Calculated properties

The (011) surface of orthorhombic BaI2 (Pnma) was studied in r2SCAN+rVV10, where its IP equals 6.31 eV. As measured, SrSnO3 (perovskite, Pnma) has a density of 6.434 g/cm³ (from unit-cell volume). Within r2SCAN meta-GGA, cubic strontium stannate is found to have a density ρ of 6.31 g cm⁻³, an energy relative to competing phases of 35 meV per atom and a cohesive energy (E$_{coh}$) of 5.16 eV per atom. BaMgPb (P4/nmm, tetragonal) was studied in r2SCAN meta-GGA, where its density ρ equals 5.99 g cm⁻³, its energy relative to competing phases equals -88 meV per atom, its cohesive energy (E$_{coh}$) equals 2.83 eV per atom and its electronic DOS g(E$_F$) equals 0.08 per eV per atom. ScB$_3$O$_6$ (C2, monoclinic) was studied in strained cells' levels (r2SCAN, without spin-orbit coupling), where its DP constant for holes equals 0.7 eV. V$_2$SiO$_5$ (Fddd, orthorhombic) was studied in Meep, on r2SCAN+U with the gap of HSE06, where its wire-grid polarizer extinction ratio at 193 nm equals 13.3 dB and its TM transmittance of the wire-grid polarizer at 193 nm equals 47 %. Within r2SCAN+rVV10, ordered ZnSe$_{0.25}$S$_{0.75}$ (Pmm2, orthorhombic) is found to have a bulk modulus B of 78 GPa. Within HSE06 hybrid DFT, SrGd$_2$Se$_4$ (I$\bar{4}$2d, tetragonal) is found to have a calculated direct band gap of 2.57 eV. GeTa2O6 (C2/c) was studied in DD-r2SCANH with spin-orbit coupling, where its calculated bandgap energy equals 3.82 eV. Within r2SCAN+rVV10, the (103) surface of In5Bi3 (I4/mcm) is found to have a workfunction of 4.22 eV. Within r2SCAN meta-GGA, Ba$_3$Al$_3$N$_5$ (P$\bar{1}$, triclinic) is found to have a lattice thermal conductivity along the most conductive direction at 300 K (r2SCAN) of 4.86 W m⁻¹ K⁻¹. Within r2SCAN meta-GGA, Y$_3$Pd$_2$Zn$_9$ (Immm, orthorhombic) is found to have a shear modulus of 40 GPa and an elastic modulus of 106 GPa. BaGeO3 (P212121) was studied in r2SCAN meta-GGA, where its LTC in the direction of easiest heat flow at 300 K from the phonon Boltzmann equation at the r2SCAN level equals 1.96 W m⁻¹ K⁻¹.